amorphous SiO₂ with 4.1 OH/nm², reaction [C2H3O2]* + WCl5 → Cl* + [C2H3O2]WCl4 at a full inhibitor layer of acetic acid (bound by AcOH + OH* → C2H3O2* + H2O; 3.4 per nm²), less one molecule per cell,, surface cell area 1.45 nm² | optB88-vdW//r2SCAN+rVV10 (remark: not checked against measurements; an unconfirmed saddle; one patch of a glass that a learned potential made; the slab has a lower form) | TS energy relative to separated reactants 0.32 eV | reaction barrier from the adsorbed state 1.61 eV